First-principles data

Calculations on a Ga atom (bonded to 4 O; to 5 O without the defect; 3.67 Å from the defect) at an O vacancy holding one H (charge +1; as H on metal; the missing O was bonded to 3 In and 1 Ga; nearest metals In at 2.5 Å, In at 2.5 Å, In at 2.7 Å, Ga at 2.7 Å and In at 3.0 Å) in amorphous InGaO_x (In/Ga = 1/1) with r²SCAN (remark: not checked against measurements; a learned potential made the glass; includes a lasting rearrangement of the glass; without the cell's charged background, about 0.2 eV higher per unit of positive charge; with the core hole its sign may differ) yield an initial-state Ga 1s core-level binding energy shift relative to the Ga average in the defect-free film of -0.04 eV and a defect-induced initial-state shift in the Ga 1s binding energy of the same atom of -0.01 eV.

Calculations on Hf dissolved in N₃Nb₄ (space group I4/mmm) (chemical-potential range limited by precipitation of the pure elements or by vacancies forming spontaneously, without other compounds as competing phases) with RPBE on r2SCAN geometries (remark: the same calculation in r2SCAN missed its lab check) yield an equilibrium activation energy for diffusion by the Nb vacancy mechanism, relative to its most stable site (Nb-rich limit) of 5.05 eV and an equilibrium Ea for Nb-vacancy-assisted diffusion from the ground-state site, N-rich of 3.68 eV.

Calculations on an O atom (bonded to 4 Zn; 3.80 Å from the defect) at an O vacancy holding one H (charge -1; as H on metal; the missing O was bonded to 2 In and 1 Zn; nearest metals In at 1.7 Å, Zn at 1.8 Å, In at 2.6 Å, Zn at 2.8 Å and In at 3.0 Å) in amorphous In-Zn oxide (In:Zn = 1:5) with LAK on r2SCAN geometries (remark: such values missed their lab check; a learned potential made the glass; it may ionize in a larger cell; metals trap two of the electrons, and in HSE06 such forms are almost never as stable as charge +1) yield a ¹⁷O C_Q of 0.91 MHz.

With G0W0@ωB97X-D3(BJ)//ωB97X-D3(BJ), we obtain for gaseous InEtCl (name: chloro(ethyl)indium) (remark: not checked against measurements) an electron binding energy of occupied level 7, numbered downward from the highest with degenerate levels taken together of 13.2 eV, an electron binding energy of occupied level 8, numbered downward from the highest with degenerate levels taken together of 13.5 eV, an electron binding energy of occupied level 9, numbered downward from the highest with degenerate levels taken together of 14.9 eV, an electron binding energy of occupied level 10, numbered downward from the highest with degenerate levels taken together of 15.6 eV, an electron binding energy of occupied level 11, numbered downward from the highest with degenerate levels taken together of 20.4 eV and an electron binding energy of occupied level 12, numbered downward from the highest with degenerate levels taken together of 23.3 eV.

Calculations on Cl trapped at a vacancy of Hf in HfC (space group Fm-3m) (Cl next to 5 Hf and 5 C, host C displaced off the lattice sites, including the vacancy's formation, Cl taken from Cl2 gas, removed Hf referred to the pure element) with PBEsol on rescaled r2SCAN geometries (remark: not checked against measurements) yield a heat of solution without zero-point correction of 6.94 eV and an energy of solution corrected for zero-point vibrations using r2SCAN frequencies of 6.98 eV.

Calculations on Cl on O's site in amorphous In-Ga-Zn oxide (In:Ga:Zn = 4:2:3) (mean over sites) with r²SCAN (remark: a learned potential made the glass; not checked against measurements; a lower hop is often missed; one hop doesn't show how mobile it is) yield a lowest energy barrier for one Cl jump between sites at charge state +1 of 1.51 eV.

Calculations on a silicon dangling bond back-bonded to one oxygen and two germanium atoms near the interface of HfO₂/SiO₂ on Si₀.₇₅Ge₀.₂₅(001) biaxially strained to match silicon (0.4 Å into the Si0.75Ge0.25 from interface 4, the lower (001) face of Si0.75Ge0.25 against SiO2, total charge 0, reaction: Si-F → bare Si + F in a nearby bond) with HISS + transition-state theory with a kT/h prefactor (remark: one path at one site in one model; the bonds that change differ from those named; not checked against measurements) yield a log10 of the forward rate per second at 125 °C of -22.4, a log10 of the forward rate per second at 400 °C of -7.7, a log10 k_reverse (s⁻¹) at 125 °C of 3.6 and a log10 k_reverse (s⁻¹) at 400 °C of 7.6.

With rev-vdW-DF2, we obtain for the band of the skeletal bend at N bonded to two C and two Ir (mixed with the skeletal bend at Ir bonded to 9 Ir and N; the 3rd highest in wavenumber of 3 such; one mode per cell) at the reacting site after the step Hf(NMe2)4 → Hf(NMe2)3* + NMe2* on bare Ir(111) (1.0 nm² cell) (remark: such values missed their lab check in r2SCAN+rVV10; the product may have lower forms) a harm. freq. of 322 1/cm.

With ωB97M-V/SMD//B3LYP-D4 with no outer waters, we obtain for the aqueous conversion of [NbO(C10H13N2O8)(H2O)] (distorted pentagonal bipyramidal, singlet, ligand bound by 2 amine N and 3 carboxyl O, protonated at carboxyl O) to [Nb(C10H12N2O8)(OH)(H2O)] (square antiprismatic, singlet, ligand bound by 2 amine N and 4 carboxyl O) (balanced by liquid water; ligand, in any protonation state: ethylenediaminetetraacetate) (remark: not checked against measurements) a Gibbs energy change under standard-state conditions at 25 °C of 5.1 kJ mol⁻¹.

Calculations on an N atom (bonded to 2 H and C, and to Ru of the surface) of intact adsorbed MeNH2 on Ru(0001) fully covered with fcc-site H (coverage = 0.99/nm2) with RPBE ΔSCF on r2SCAN+rVV10 geometries (remark: not checked against measurements) yield a core-level N 1s binding-energy shift (relative to N bonded to 2 H and C in gaseous MeNH2, after adding the adsorbate-free surface's work function) of -0.60 eV.

Calculations on the Bi_C defect in diamond (carbon) (neutral charge state, 1 unpaired electron, defect concentration 1 × 10²⁰ cm⁻³) with r2SCAN + T-matrix and Boltzmann transport (remark: this method missed its lab check; leaves out scattering by the defect's spin or reorientation) yield an average rate of phonon scattering by defects at 4 THz from bond-stiffness changes alone of 2.1 ns⁻¹, an average rate of phonon scattering by defects at 6 THz from bond-stiffness changes alone of 17 ns⁻¹, an average rate of phonon scattering by defects at 8 THz from bond-stiffness changes alone of 160 ns⁻¹, an average rate of phonon scattering by defects at 12 THz from bond-stiffness changes alone of 240 ns⁻¹, an average rate of phonon scattering by defects at 16 THz from bond-stiffness changes alone of 140 ns⁻¹ and an average rate of phonon scattering by defects at 24 THz from bond-stiffness changes alone of 120 ns⁻¹.

Calculations on the Cd_Ga-Beᵢ complex in wurtzite gallium(III) nitride (defect charge +1, near-Cs geometry, strictly C1) with RPBE at r2SCAN's lattice yield a shortest Be–N bond length at the defect of 1.614 angstrom.

With transition-state theory on r2SCAN+rVV10, we obtain for the etch step (*Ge)Si(OH)3 + HF(g) → *GeH + SiF(OH)3(g) (HF breaking the last Si-Ge back bond) on (111)-oriented germanium in which every top surface atom carries one H atom (1.25 nm² slab model) (remark: this method missed its lab check on barriers) a log10 of the forward rate per vacant site (s⁻¹) from the gas at a reactant partial pressure of 1 Torr and 25 °C of -13.6, a log10 of the forward rate per vacant site (s⁻¹) from the gas at a reactant partial pressure of 1 Torr and 250 °C of -7.0, a log10 of the forward rate per vacant site (s⁻¹) from the gas at a reactant partial pressure of 1 Torr and 600 °C of -3.4, a log₁₀[k(25 °C)/s⁻¹] for reaction from the adsorbed complex of -11.4, a log₁₀[k(250 °C)/s⁻¹] for reaction from the adsorbed complex of -1.3 and a log₁₀[k(600 °C)/s⁻¹] for reaction from the adsorbed complex of 4.1.

With B3LYP-D4/C-PCM, we obtain for the second transition state in the aqueous cleavage of the Al-O bond of Al(OH)2(H2O)-OSi(OH)3 (a cluster model of a silicate of Al) by acetic acid (3 further explicit waters, etchant at 1 mol/L, a path on which the metal first binds the new group; at this point: H transfer) an imag. freq. (abs. value) of 658 1/cm.

With HSE06, we obtain for the Pᵢ defect in ordered AlSb₀.₅As₀.₅ (space group P-4m2) (atomically ordered alloy) a nearest-neighbour P–Al distance, charge state +1 of 2.26 angstrom, a nearest-neighbour P–As distance, charge state 0 of 2.21 angstrom and a nearest-neighbour P–Al distance, charge state -1 of 2.29 angstrom.

With r2SCAN+rVV10, we obtain for the reaction CBr4(g) → CBr3* + Br* (dissociative adsorption; CBr3 goes to the N atom and Br to the Al atom) at two bonded surface atoms (bare Al and bare N) on bare AlN(11-20) (lateral cell size 1.07 nm²) (remark: not checked against measurements) an energy of adsorption of the unreacted species (exothermic taken as negative) of -1.10 eV and a product energy relative to the isolated reactants of -3.57 eV.

With collision-limit rate theory on PW6B95-D3(BJ)//ωB97X-D3(BJ), we obtain for the gas-phase protolysis Rh(hfac)(CO)2 + (CH3)3CNH2 → Rh((CH3)3CNH)(CO)2 + Hhfac (Hhfac: hexafluoroacetylacetone (enol), hfac: hexafluoroacetylacetonate) (remark: the same calculation in ωB97M-V missed its lab check on rates; no saddle was found, and the real rate may be far lower) a log10 k∞ at 100 °C (upper limit, k∞ in cm³ molecule⁻¹ s⁻¹) of -29.4, a log10 k∞ at 200 °C (upper limit, k∞ in cm³ molecule⁻¹ s⁻¹) of -24.9, a log10 k∞ at 300 °C (upper limit, k∞ in cm³ molecule⁻¹ s⁻¹) of -22.0 and a log10 k∞ at 400 °C (upper limit, k∞ in cm³ molecule⁻¹ s⁻¹) of -19.9.

With rev-vdW-DF2, we obtain for subsurface interstitial P under the Pt(111) surface (2.1 P atoms/nm², most stable site up to 2.15 Å deep) a maximal displacement magnitude among host atoms of 0.65 angstrom and a host-lattice distortion energy E_dist of 2.19 eV.

With HSE06, we obtain for the N_O defect near the Al₂O₃-on-GaN(0001) interface (2.7 Å inside the a-Al₂O₃ layer, measured from interface 1 with the Ga-face (0001) of GaN, site bonded to 3 Al atoms) (remark: one site in one model; shallow levels aren't counted; includes a wider rearrangement of the stack) a charge state with minimum formation energy at the GaN VBM of 1 e and a lowest-energy charge state with the Fermi level at the GaN CBM of -1 e.

Calculations on an O vacancy near the interface of the (001) face of monoclinic HfO₂ on amorphous SiO₂ (6.0 Å into the amorphous SiO2 from interface 1, total charge 0, reaction: Si-Si + HCl → Si-Cl + H-Si) with r²SCAN (remark: one path at one site in one model; not checked against measurements) yield a reverse reaction barrier of 1.92 eV.

Calculations on a surface Ti atom (bonded to 5 O, and to O of the adsorbate; 1.7 Å below the adsorbate-free surface's top heavy atom) beside intact adsorbed MoO2Cl2 on hydroxylated (001) face of anatase-phase TiO₂ bearing 4.7 terminal OH groups per square nanometer (coverage = 0.78/nm2) with HSE06 ΔSCF on r2SCAN+rVV10 geometries (remark: its lab check passed, but had no case like this; the real surface's full reconstruction is left out; its calibration, in a metal, may not carry over; less sure for a transition metal in a compound) yield a BE(Ti 2p3/2) relative to E_vac of the surface prior to adsorption (single-line experimental calibration) of 464.00 eV.

With HISS, we obtain for amorphous indium aluminum zinc oxide (In:Al:Zn = 3:1:2 in atomic ratio) with interstitial hydrogen (site average) (remark: a learned potential made the glass; not checked against measurements; some of its traps are shallow in r2SCAN, and may ionise in a larger cell) an energy change from the hydride to a hydroxyl with two neighboring trapped electrons at charge -1 of -0.42 eV.

Calculations on a Ga atom (bonded to 4 O; to 5 O without the defect; 2.27 Å from the defect) at an O vacancy holding one H (charge +1; as H on metal; the missing O was bonded to 3 Ga; nearest metals Ga at 1.9 Å, Ga at 2.0 Å, Ga at 2.3 Å, Ga at 3.4 Å and Ga at 3.4 Å) in amorphous GaZnO_x (Ga/Zn = 5/1) with LAK on r2SCAN geometries (remark: such values missed their lab check; a learned potential made the glass; the sign means little, as η is near 1) yield a gallium-71 quadrupolar coupling C_Q of -13.9 MHz.

Calculations on the band of the bend of OH bonded to Si (mixed with the Si-O stretch of OH bonded to Si; motion of the slab's own bonds; 2 modes per cell) at the reacting site before the step O-H* + HfCp(NMe2)3 → O-Hf(C5H5)(NMe2)2* + HNMe2 on (101) surface of α-cristobalite SiO₂ with 4.9 Q³ silanols/nm² (A_cell = 1.6 nm²) with rev-vdW-DF2 (remark: not checked against measurements) yield an infrared intensity per cell for polarization perpendicular to the surface of 15 km/mol.

With HSE06 on r2SCAN geometries, we obtain for a Ga atom (bonded to 5 O; 3.81 Å from the defect) at an O vacancy holding two H (charge +2; as one H on metal and a hydroxyl; the missing O was bonded to 2 In and 1 Ga; nearest metals Ga at 1.9 Å, In at 2.7 Å, Ga at 3.0 Å, Ga at 3.2 Å and In at 3.4 Å) in amorphous InGaO_x (In/Ga = 1/2) (remark: such values missed their lab check; a learned potential made the glass) a gallium-71 quadrupolar coupling C_Q of 16.7 MHz.

Calculations on Ni substituting for Al at the coincidence interface of RhAl(110) with O-terminated α-quartz SiO2(0001) (one solute atom per 1.25 nm², matched at 10:6 surface cells, rotated by 0°, SiO2 strained by 0.9% and -1.1%) with RPBE (remark: not checked against measurements; an idealized interface, with no sites tried inside the SiO2; the partner has distorted) yield an energy change on moving the solute from a substitutional site in bulk RhAl to the most stable segregation site of 0.65 eV.

With r2SCAN+rVV10, we obtain for SiH(NMe2)3 adsorbed on bare bixbyite In2O3(111) (coverage 0.56 per nm², reacted: split into SiC6H18N3 (on In and O) and H (on O), 1 Si-H bond opened) (remark: not checked against measurements; electrons probably enter the slab's conduction band, so it's sensitive to the cell and method; other products may be lower) a reactive chemisorption energy, gas-phase reference (negative = exothermic) of -3.98 eV.

Calculations on the etch step *HfBr + HBr(g) → *HfBr-Br + H (on 1 O), where Br is shared with Hf (HBr splitting its H-Br bond; once the site has reacted with 1 HBr) on bare m-HfO₂(-111) surface (A = 1.31 nm² per surface cell) with rev-vdW-DF2//r2SCAN+rVV10 (remark: not checked against measurements; the product isn't quite the equation's; the saddle may be that of another motion) yield a barrier for the reverse step, starting from an intermediate of 0.57 eV.

With PBE0-D3(BJ)/SMD//B3LYP-D4, we obtain for H₃PO₄-mediated Ge–O bond scission in the GeO₂ model cluster Ge(OH)₃-OGe(OH)₃ in water (+1 explicit H2O, [etchant] = 1 M, associative route) (remark: this method missed its lab check; the change with temperature is unreliable) a log10 of the Eyring rate constant per bond (s⁻¹) at 80 °C and 1 M etchant of 6.0 and a log10 of the Eyring rate constant per bond (s⁻¹) at 160 °C and 1 M etchant of 5.7.

Calculations on the splitting of surface-bound H₂O₂ into 2 surface-bound OH fragments on rhodium(111) with a pre-existing chlorine coverage of 6.0 atoms per nm² (lateral cell area: 1.01 nm²) with RPBE//rev-vdW-DF2 (remark: the saddle has no imaginary mode on a rigid slab; the saddle is mainly another motion than the bond's breaking) yield a reverse barrier referenced to the products adsorbed separately of 2.08 eV.

With r2SCAN on r2SCAN+rVV10 geometries, we obtain for an O atom (in CHO2; bonded to C, and to 2 La of the surface) of reacted HCOOH (split into CHO2 (on La) and H (on O)) on bare hexagonal La2O3(0001) (coverage 0.83 per nm²) (remark: other products may be lower; a little less sure, as it converged slowly) a Q_Bader of O (final state, incl. core-hole charge) of -0.74 e and an increase in the adsorbate's Bader electron population with the core hole (an overestimate of the charge transfer) of 0.15.

With ωB97M-V/SMD//B3LYP-D4, we obtain for the aqueous cleavage of the Si-N bond of Si(SiH3)(NH2)2-NHSiH3 (a cluster model of silicon-rich nitride) by HF with H3O⁺ (3 more H2O in the explicit shell, preassociated etchant at 1 mol/L, a further (second) alternative to the lowest route, associative) (remark: this method missed its lab check; rough, as a constrained structure stands in for a saddle; ωB97M-V's Si-N barriers are far below those from measured etch rates) a maximum Gibbs energy rise from the reactants or any minimum to a later transition state at 25 °C of 41.3 kJ mol⁻¹.